crystal; symmetry; case; method; remark; surface energy per unit area [J m-2]
In4AlN5; Cmc21; (010) surface; r2SCAN+rVV10; -; 1.8
rhombohedral Ac1 N1 (011̄2) surface; R3m; -; r2SCAN+rVV10; may be polar; 0.8
rhombohedral Fe1 Ru3 Si4 (011̄5) surface; R3̄m; spin polarization neglected; r2SCAN meta-GGA; -; 1.9
BeMoN2; P63mc; (20-21) surface; r2SCAN+rVV10; may be polar; 2.9
tetragonal As3 La4 (114) surface; I4/mmm; -; r2SCAN+rVV10; -; 1.0
trigonal S1 Tl2 (011̄3) surface; P3̄m1; -; r2SCAN+rVV10; -; 0.2
monoclinic Ir1 S1 Si1 (001) surface; P2₁/c; -; r2SCAN meta-GGA; -; 1.1
orthorhombic Ga4 Hf1 Si1 Ta1 Zn1 (101) surface; Pmm2; -; r2SCAN meta-GGA; -; 1.6
MoZn2; P63/mmc; (11-21) surface; r2SCAN meta-GGA; -; 2.1
trigonal Cu1 Pd3 Zn5 (101̄0) surface; P3̄1m; -; r2SCAN meta-GGA; -; 1.2
PbSc3Te6; C2/m; (13-1) surface; DFT (PBEsol); -; 0.4
hexagonal Cu5 Na1 S3 (213̄0) surface; P6₃22; -; r2SCAN+rVV10; -; 0.7